* Ni3Cu3Ir2 (P2/c, #13), 2/2 SL: PET-OMat-S (machine-learned potential) Voigt–Reuss–Hill shear modulus 90.35 GPa, isotropic Young's modulus in the Voigt–Reuss–Hill (VRH) scheme 236.0 GPa, isotropic Poisson ratio (VRH) 0.306, longitudinal wave velocity of the polycrystalline aggregate 5.065 km s⁻¹, S-wave velocity of the polycrystalline material 2.678 km s⁻¹, θD from elastic constants 385.3 K
* Al2ScLaO6 (P4/mmm, #123), 1/1 SL: SevenNet-l3i5 (machine-learned potential) Voigt–Reuss–Hill shear modulus 92.45 GPa, isotropic Young's modulus in the Voigt–Reuss–Hill (VRH) scheme 240.1 GPa, isotropic Poisson ratio (VRH) 0.299, longitudinal wave velocity of the polycrystalline aggregate 7.766 km s⁻¹, S-wave velocity of the polycrystalline material 4.160 km s⁻¹, θD from elastic constants 634.2 K
* NiCuPt2Co2 (Pmm2, #25), 1/1 SL: PET-OMat-S (machine-learned potential) Voigt–Reuss–Hill shear modulus 83.30 GPa, isotropic Young's modulus in the Voigt–Reuss–Hill (VRH) scheme 218.0 GPa
* GeSSe (P3m1): PET-MAD-S 1.6+D3(BJ) (machine-learned potential) Voigt–Reuss–Hill shear modulus 19.54 GPa, isotropic Young's modulus in the Voigt–Reuss–Hill (VRH) scheme 50.30 GPa, C11 129.0 GPa, C12 55.04 GPa, C13 12.65 GPa, C33 32.50 GPa
* PdNiPt2Ge4 (Pm, #6), 1/1 SL: SevenNet-l3i5 (machine-learned potential) Voigt–Reuss–Hill shear modulus 28.27 GPa, isotropic Young's modulus in the Voigt–Reuss–Hill (VRH) scheme 79.06 GPa, Γ-point frequency of the computational cell's topmost phonon branch 230.9 cm^-1
* Ni2FeMnGe2 (P-3m1, #164), 1/1 SL: PET-OMat-S (machine-learned potential) Voigt–Reuss–Hill shear modulus 53.81 GPa, isotropic Young's modulus in the Voigt–Reuss–Hill (VRH) scheme 141.2 GPa, Γ-point frequency of the computational cell's topmost phonon branch 275.7 cm^-1
* ordered Al0.5In0.5GaNAs (Pmm2, #25), 1/1 SL: MACE-MPA-0 (machine-learned potential) (remark: doubtful: it relaxed to a cell whose proportions differ from the given one's by over 8%) Voigt–Reuss–Hill shear modulus 24.32 GPa, isotropic Young's modulus in the Voigt–Reuss–Hill (VRH) scheme 66.32 GPa
* CoNi2Fe2 (P4/m, #83), 1/1 SL: SevenNet-l3i5 (machine-learned potential) Voigt–Reuss–Hill shear modulus 75.32 GPa, isotropic Young's modulus in the Voigt–Reuss–Hill (VRH) scheme 200.3 GPa, isotropic Poisson ratio (VRH) 0.330, longitudinal wave velocity of the polycrystalline aggregate 5.863 km s⁻¹, S-wave velocity of the polycrystalline material 2.955 km s⁻¹, θD from elastic constants 442.4 K
* ordered Sn0.5Ge0.5Te0.5Se0.5 (Cm, #8), 2/2 SL: PET-MAD-S 1.6 (machine-learned potential) Voigt–Reuss–Hill shear modulus 17.79 GPa, isotropic Young's modulus in the Voigt–Reuss–Hill (VRH) scheme 44.15 GPa, Γ-point frequency of the computational cell's topmost phonon branch 186.7 cm^-1, isotropic Poisson ratio (VRH) 0.241, longitudinal wave velocity of the polycrystalline aggregate 2.996 km s⁻¹, S-wave velocity of the polycrystalline material 1.750 km s⁻¹
* SnTaC2 (P6_3mc, #186): PET-MAD-S 1.6 (machine-learned potential) Voigt–Reuss–Hill shear modulus 69.16 GPa, isotropic Young's modulus in the Voigt–Reuss–Hill (VRH) scheme 182.9 GPa, C11 296.5 GPa, C12 118.9 GPa, C13 117.8 GPa, C33 249.6 GPa
* In4N2SbAs (Pmm2, #25), 1/1 SL: MACE-MPA-0 (machine-learned potential) Voigt–Reuss–Hill shear modulus 16.59 GPa, isotropic Young's modulus in the Voigt–Reuss–Hill (VRH) scheme 45.99 GPa, isotropic Poisson ratio (VRH) 0.386, longitudinal wave velocity of the polycrystalline aggregate 3.805 km s⁻¹, S-wave velocity of the polycrystalline material 1.638 km s⁻¹, θD from elastic constants 193.8 K
* ordered Al2Sb0.5As0.5Bi (P-4m2, #115), 1/1 SL: MACE-MPA-0 (machine-learned potential) Voigt–Reuss–Hill shear modulus 20.11 GPa, isotropic Young's modulus in the Voigt–Reuss–Hill (VRH) scheme 53.28 GPa, C11 77.98 GPa, C12 28.77 GPa, C13 42.21 GPa, C33 73.85 GPa
* SnBiPtPd (P-6m2, #187), 2/2 SL: PET-OMAD-S (machine-learned potential) Voigt–Reuss–Hill shear modulus 31.86 GPa, isotropic Young's modulus in the Voigt–Reuss–Hill (VRH) scheme 87.34 GPa, C11 141.7 GPa, C12 99.46 GPa, C13 88.51 GPa, C33 180.7 GPa
* ordered AlAs0.5P0.5 (P3m1, #156), 3/3 SL: DFT (PBEsol) Voigt–Reuss–Hill shear modulus 42.45 GPa, isotropic Young's modulus in the Voigt–Reuss–Hill (VRH) scheme 108.0 GPa, isotropic Poisson ratio (VRH) 0.273, Vickers hardness predicted by an empirical model 6.410 GPa, longitudinal wave velocity of the polycrystalline aggregate 6.659 km s⁻¹, S-wave velocity of the polycrystalline material 3.722 km s⁻¹
* ordered CdS0.25Se0.5Te0.25 (Pmmm, #47): MACE-MPA-0 (machine-learned potential) Voigt–Reuss–Hill shear modulus 23.04 GPa, isotropic Young's modulus in the Voigt–Reuss–Hill (VRH) scheme 60.19 GPa, Γ-point frequency of the computational cell's topmost phonon branch 190.2 cm^-1, isotropic Poisson ratio (VRH) 0.307, longitudinal wave velocity of the polycrystalline aggregate 3.547 km s⁻¹, S-wave velocity of the polycrystalline material 1.873 km s⁻¹
* ordered ZnTe0.25S0.25Se0.5 (P3m1, #156), 1/1 SL: PET-MAD-S 1.6 (machine-learned potential) Voigt–Reuss–Hill shear modulus 28.85 GPa, isotropic Young's modulus in the Voigt–Reuss–Hill (VRH) scheme 74.49 GPa, C11 98.42 GPa, C12 42.03 GPa, C13 33.81 GPa, C33 118.6 GPa